Calculated properties

Calculations on Ge–N bond scission by HCl(aq) in the GeF3-NHGe(OH)3 cluster model of an oxidized Ge nitride surface (3 extra explicit H2O, [preassociated etchant] = 1 M, associative mechanism) with LC-ωPBE-D3(BJ)/SMD//B3LYP-D4 (remark: this method missed its lab check; in ωB97M-V/SMD it lies below a neighboring minimum, so is no barrier from that side) yield a free energy of the Ge–Cl bond-forming transition state TS1 relative to the isolated reactants at 25 °C of 22.4 kJ mol⁻¹ and a G(TS4) − G(separated reactants) for H transfer at 25 °C of -53.5 kJ mol⁻¹.